First-principles data

| formula | space group | system | method | calculated smallest valence-to-conduction band gap at the same k-point [eV] |
|---|---|---|---|---|
| Al4C2SSe | I-4 | +5.4% shear strain between [100] and [001] | DD-PBE0 | 2.228 |
| orthorhombic MgPb2SSe2 | Imm2 | [100] axis strained by +1.5%, remaining dimensions unchanged | M11 | 5.967 |